Calculated properties

Q: What does a mean-field microkinetic model on optB88-vdW//rev-vdW-DF2 (worse than guessing on published processes) give for the WCl6/SiH4 thermal ALD process for W on W(110) (doses: 10 Pa for 2 s then 100 Pa for 10 s, with 5 s purges) (remark: this model missed its lab check; some by-products' volatility is assumed; self-limited growth)?
A: The net growth per cycle (GPC) of W at 300 °C is 0.79 atoms/nm² and the net growth per cycle (GPC) of W at 400 °C is 4.0 atoms/nm².